Simulation summary

When cadmium iodate (space group P21) is calculated with r2SCAN, the shear modulus is 16.2 GPa and the Young's modulus is 40.9 GPa. We ran HSE06 on BaCaMoO6Sr (space group F-43m) and found that its volume is 14.3 Å³/atom. When C3Mo4 (space group P-6m2) is calculated with r2SCAN, the formation energy is 0.15 eV/atom. When beta-selenium dioxide is calculated with r²SCAN+rVV10, the net magnetic moment is 0.00 μB/atom. When ISeTl3 (space group Cmcm) is calculated with r²SCAN+rVV10, averaged at 300 K, the mean hole mass is 0.26 mₑ. When BrNaPbSe (space group P4/nmm) is calculated with r2SCAN (remark: or more), the hole mass in the heaviest direction is 50 mₑ. When In6WO12 (space group R-3) is calculated with r2SCAN, the net magnetic moment is 0.00 μB/atom. When Rb2NaTlF6 (space group Fm-3m) is calculated with r²SCAN+rVV10, the formation energy is -2.71 eV/atom. When CeNOsP (space group P4/nmm) is calculated with phonons alone in PBEsol, at 300 K, the mean free path of electrons at 300 K is 9.1 nm. We ran r²SCAN+rVV10 on N3NaSn2 (space group Cmc21) and found that its hole mass in the heaviest direction is 27.51 mₑ, its holes' distance to the next band at their edge is 0.13 eV, its electrons' least distance to the next band, among the states near their edge is 2.59 eV and its holes' least distance to the next band, among the states near their edge is 0.05 eV. We ran r²SCAN+rVV10 on BiBr6Cs2Tl (space group P21/c) and found that its volume is 39.7 Å³/atom. We ran PBE against the same structure on rhodium monotelluride (space group P63/mmc) (compare: structure) and found that its energy in PBE above the lower structure in its try's report is 54 meV per atom.